Calculated properties

Formula	Space group	Case	Theory	Remark	Result
rhombohedral Mg$_2$In$_3$	R$\bar{3}$m	-1.5% equibiaxial strain in (11$\bar{2}$0)	r2SCAN	-	unit-cell parameter c 35.13 Å; theoretical density 5.571 g/cm3; average nearest-neighbor distance 3.022 Å; shortest In–neighbor distance in the first coordination shell 3.009 Å; d$_{max}$ from In to its first coordination shell 3.453 Å; strain perpendicular to the (11$\bar{2}$0) plane 1.650 %
Zr4CrN5	R-3m	-	r2SCAN	doubtful: two programs disagree under PBEsol	unit-cell parameter c 38.65 Å